Calculated properties

[harmonic transition-state theory on r2SCAN+rVV10//rev-vdW-DF2] cyclo[CH2CH2CH2CH2CH2]* → cyclo[CH2CH2CH2CH2CH]* + H* on Mo(110) (remark: the same calculation in rev-vdW-DF2 missed its lab check on barriers): log10(k_f/s⁻¹) at 200 °C = 7.5, log10(k_f/s⁻¹) at 300 °C = 8.3, log10(k_f/s⁻¹) at 400 °C = 8.8, log₁₀(k_−1/s⁻¹), reverse step, per site with θ = 1 for each reacting adsorbate, T = 300 °C = 0.9, log10 of the reaction probability per incident gas molecule at 300 °C = -1.9
[harmonic transition-state theory on RPBE//rev-vdW-DF2] splitting of surface-bound PF into adsorbed fluorine and phosphorus atoms on Ru(0001): log10(k_f/s⁻¹) at 200 °C = 2.9, log10(k_f/s⁻¹) at 300 °C = 4.7, log10(k_f/s⁻¹) at 400 °C = 5.9, log₁₀(k_−1/s⁻¹), reverse step, per site with θ = 1 for each reacting adsorbate, T = 300 °C = 6.3
[harmonic transition-state theory on r2SCAN+rVV10//rev-vdW-DF2] the reaction CHNC* → CH* + CN* on Si-terminated IrSi(011) (axes b < a < c) (remark: the same calculation in rev-vdW-DF2 missed its lab check on barriers): log10(k_f/s⁻¹) at 200 °C = 2.2, log10(k_f/s⁻¹) at 300 °C = 4.1, log10(k_f/s⁻¹) at 400 °C = 5.4, log₁₀(k_−1/s⁻¹), reverse step, per site with θ = 1 for each reacting adsorbate, T = 300 °C = 6.6
[harmonic transition-state theory on RPBE//rev-vdW-DF2] reaction Mo(Cp)* + H* → Mo* + CpH* on Mo/Si-terminated tetragonal MoSi2(110) (remark: the saddle has no imaginary mode on a rigid slab; the saddle is only one stage's, and another may be higher; DFT didn't follow the whole path): log10(k_f/s⁻¹) at 200 °C, per site at unit coverages = -14.8, log10(k_f/s⁻¹) at 300 °C, per site at unit coverages = -10.1, log10(k_f/s⁻¹) at 400 °C, per site at unit coverages = -6.9, log₁₀(k_−1/s⁻¹), reverse step, per site with θ = 1 for each reacting adsorbate, T = 300 °C = 8.3
[harmonic transition-state theory on RPBE//rev-vdW-DF2] elementary step Mo(NH2)F3* + H* → Mo(NH2)F2* + HF* on β-Mo2N(001) with mixed Mo/N termination: log10(k_f/s⁻¹) at 200 °C, per site at unit coverages = -5.2, log10(k_f/s⁻¹) at 300 °C, per site at unit coverages = -1.8, log10(k_f/s⁻¹) at 400 °C, per site at unit coverages = 0.5, log₁₀(k_−1/s⁻¹), reverse step, per site with θ = 1 for each reacting adsorbate, T = 300 °C = 11.2
[harmonic transition-state theory on RPBE//rev-vdW-DF2] reaction Me-amd* + HI* → HMe-amd* + I* on Ni(111), HMe-amd: N,N'-dimethylacetamidine, Me-amd: N,N'-dimethylacetamidinate: log10(k_f/s⁻¹) at 200 °C, per site at unit coverages = 11.3, log10(k_f/s⁻¹) at 300 °C, per site at unit coverages = 11.5, log10(k_f/s⁻¹) at 400 °C, per site at unit coverages = 11.7, log₁₀(k_−1/s⁻¹), reverse step, per site with θ = 1 for each reacting adsorbate, T = 300 °C = 2.3
[harmonic transition-state theory on RPBE//rev-vdW-DF2] bond scission in CH2CCC* to give CH2C* and C2* on the NiSi(111) slab terminated by Ni and Si and precovered with silicon at 13.0 atoms/nm², 1.16 nm² surface supercell (remark: the surface itself rearranges): log10(k_f/s⁻¹) at 200 °C = -0.9, log10(k_f/s⁻¹) at 300 °C = 1.8, log10(k_f/s⁻¹) at 400 °C = 3.6, log₁₀(k_−1/s⁻¹), reverse step, per site with θ = 1 for each reacting adsorbate, T = 300 °C = 4.2
[harmonic transition-state theory on RPBE//rev-vdW-DF2] cyclo[C(CHCH3)CHCHCHCH]* → cyclo[C(CHCH2)CHCHCHCH]* + H* on Ir(111): log10(k_f/s⁻¹) at 200 °C = 4.6, log10(k_f/s⁻¹) at 300 °C = 6.1, log10(k_f/s⁻¹) at 400 °C = 7.1, log₁₀(k_−1/s⁻¹), reverse step, per site with θ = 1 for each reacting adsorbate, T = 300 °C = 6.2, log10 of the reaction probability per incident gas molecule at 300 °C = -0.1
[harmonic transition-state theory on optB88-vdW//rev-vdW-DF2] reaction Ti(N(CH3)2)(NH2)(Cp)* → Ti(N(CH3)2)(Cp)* + NH2* on N/Ti-terminated TiN(100) (remark: the same calculation in rev-vdW-DF2 missed its lab check on barriers): log10(k_f/s⁻¹) at 200 °C = -1.4, log10(k_f/s⁻¹) at 300 °C = 1.1, log10(k_f/s⁻¹) at 400 °C = 2.9, log₁₀(k_−1/s⁻¹), reverse step, per site with θ = 1 for each reacting adsorbate, T = 300 °C = 9.1
[harmonic transition-state theory on rev-vdW-DF2] the reaction Al(CH3)F* → AlF* + CH3* on Al/Ir-terminated IrAl(110) (remark: this method missed its lab check on barriers): log10(k_f/s⁻¹) at 200 °C = 4.3, log10(k_f/s⁻¹) at 300 °C = 5.8, log10(k_f/s⁻¹) at 400 °C = 6.9, log₁₀(k_−1/s⁻¹), reverse step, per site with θ = 1 for each reacting adsorbate, T = 300 °C = 5.9
[harmonic transition-state theory on rev-vdW-DF2] splitting of adsorbed CNH2 into adsorbed CNH and one hydrogen adatom on the nitrogen-terminated (10-11) plane of epsilon-phase TaN (remark: this method missed its lab check on barriers): log10(k_f/s⁻¹) at 200 °C = 2.9, log10(k_f/s⁻¹) at 300 °C = 4.6, log10(k_f/s⁻¹) at 400 °C = 5.9, log₁₀(k_−1/s⁻¹), reverse step, per site with θ = 1 for each reacting adsorbate, T = 300 °C = -3.4
[harmonic transition-state theory on RPBE//rev-vdW-DF2] CH3Br* → CH3* + Br* on C49 TiSi2(021) (Si-terminated, a < c < b setting) (remark: the reactant is unbound in this method, so this means little): log10(k_f/s⁻¹) at 200 °C = 6.9, log10(k_f/s⁻¹) at 300 °C = 8.0, log10(k_f/s⁻¹) at 400 °C = 8.8
[harmonic transition-state theory on RPBE//rev-vdW-DF2] reaction Al(dmap)Cl* → Al(dmap)* + Cl* on Al/Ni-terminated NiAl(110), dmap: 1-dimethylamino-2-propoxide: log10(k_f/s⁻¹) at 200 °C = 5.8, log10(k_f/s⁻¹) at 300 °C = 7.0, log10(k_f/s⁻¹) at 400 °C = 7.9
[harmonic transition-state theory on rev-vdW-DF2] HCHO(ads) → HCO(ads) + H(ads) on the Rh(111) surface (remark: this method missed its lab check on barriers): log10(k_f/s⁻¹) at 200 °C = 13.0, log10(k_f/s⁻¹) at 300 °C = 13.0, log10(k_f/s⁻¹) at 400 °C = 13.1, log₁₀(k_−1/s⁻¹), reverse step, per site with θ = 1 for each reacting adsorbate, T = 300 °C = 7.1, log10 of the reaction probability per incident gas molecule at 300 °C = 0.0
[harmonic transition-state theory on rev-vdW-DF2] cleavage of one O atom from adsorbed CH2C(O)CHCC to form CH2CCHCC* and O* on the Sc/Si termination of ScSi(010) (axes chosen so that c < a < b) (remark: this method missed its lab check on barriers): log10(k_f/s⁻¹) at 200 °C = -0.5, log10(k_f/s⁻¹) at 300 °C = 1.9, log10(k_f/s⁻¹) at 400 °C = 3.6
[harmonic transition-state theory on RPBE//rev-vdW-DF2] *Al(CH3)3F → *Al(CH3)3 + *F on Al3Ta(110) (Al-terminated) (remark: only an estimate, as no saddle converged): log10(k_f/s⁻¹) at 200 °C = 6.1, log10(k_f/s⁻¹) at 300 °C = 7.3, log10(k_f/s⁻¹) at 400 °C = 8.1, log₁₀(k_−1/s⁻¹), reverse step, per site with θ = 1 for each reacting adsorbate, T = 300 °C = 10.6
[harmonic transition-state theory on RPBE//rev-vdW-DF2] CHNH* → CH* + NH* on Al/Rh-terminated RhAl(110): log10(k_f/s⁻¹) at 200 °C = -2.3, log10(k_f/s⁻¹) at 300 °C = 0.4, log10(k_f/s⁻¹) at 400 °C = 2.3, log₁₀(k_−1/s⁻¹), reverse step, per site with θ = 1 for each reacting adsorbate, T = 300 °C = 2.7
[harmonic transition-state theory on rev-vdW-DF2] reaction Ru(acac)2(CO)2* → Ru(acac)2(CO)* + CO* on Al-terminated RuAl(100) precovered with 1.9 acac per nm², 1.61 nm² cell, acac: acetylacetonate (remark: this method missed its lab check on clean surfaces' barriers; the barrier may be too high, as the path starts above the reactants' lowest state; the saddle has no imaginary mode on a rigid slab; may be too fast, as any rise to the separated fragments isn't counted): log10(k_f/s⁻¹) at 200 °C = -2.4, log10(k_f/s⁻¹) at 300 °C = 0.3, log10(k_f/s⁻¹) at 400 °C = 2.2
[harmonic transition-state theory on optB88-vdW//rev-vdW-DF2] reaction Cu(hfac)(cod)* + O* → Cu(CF3C(O)CC(CF3)O)(cod)* + OH* on Cu(111), cod: 1,5-cyclooctadiene, hfac: hexafluoroacetylacetonate (remark: the same calculation in rev-vdW-DF2 missed its lab check on barriers; the barrier may be too low, as DFT didn't follow the whole path): log10(k_f/s⁻¹) at 200 °C, per site at unit coverages = 8.5, log10(k_f/s⁻¹) at 300 °C, per site at unit coverages = 9.3, log10(k_f/s⁻¹) at 400 °C, per site at unit coverages = 9.8, log₁₀(k_−1/s⁻¹), reverse step, per site with θ = 1 for each reacting adsorbate, T = 300 °C = 7.4
[harmonic transition-state theory on r2SCAN+rVV10//rev-vdW-DF2] reaction SiN(C(CH3)(NCH3))(CH3)* → Me-amd* + Si* on Si-terminated MnP-type RhSi(011) (axes b < a < c), Me-amd: N,N'-dimethylacetamidinate (remark: the same calculation in rev-vdW-DF2 missed its lab check on barriers): log10(k_f/s⁻¹) at 200 °C = 1.9, log10(k_f/s⁻¹) at 300 °C = 3.7, log10(k_f/s⁻¹) at 400 °C = 5.0, log₁₀(k_−1/s⁻¹), reverse step, per site with θ = 1 for each reacting adsorbate, T = 300 °C = 5.2
[harmonic transition-state theory on r2SCAN+rVV10//rev-vdW-DF2] *SiCl3N(CH3)2 → *SiCl2N(CH3)2 + *Cl on CoSi2(111) (Si-terminated) (remark: the same calculation in rev-vdW-DF2 missed its lab check on barriers): log10(k_f/s⁻¹) at 200 °C = 2.9, log10(k_f/s⁻¹) at 300 °C = 4.4, log10(k_f/s⁻¹) at 400 °C = 5.5, log₁₀(k_−1/s⁻¹), reverse step, per site with θ = 1 for each reacting adsorbate, T = 300 °C = -6.2, log10 of the reaction probability per incident gas molecule at 300 °C = -7.8
[harmonic transition-state theory on rev-vdW-DF2] splitting of surface-bound AlH2(acac) into AlH2 and acac adsorbates on the CoAl(110) surface terminated by aluminum and cobalt, acac: acetylacetonate (remark: this method missed its lab check on barriers; a much lower path may exist): log10(k_f/s⁻¹) at 200 °C = -7.7, log10(k_f/s⁻¹) at 300 °C = -4.5, log10(k_f/s⁻¹) at 400 °C = -2.1, log₁₀(k_−1/s⁻¹), reverse step, per site with θ = 1 for each reacting adsorbate, T = 300 °C = 5.8, log10 of the reaction probability per incident gas molecule at 300 °C = 0.0